formula	space group	theory	volume [Å³ per atom]
SnCo2Dy2	Immm, no. 71	r2SCAN	19.9
Ga4Ti9B12	P-6m2, no. 187	r2SCAN	10.9
Au2NiAl	P4mm	r2SCAN	14.7
MnAgF6	P-1, no. 2	r²SCAN+U	12.7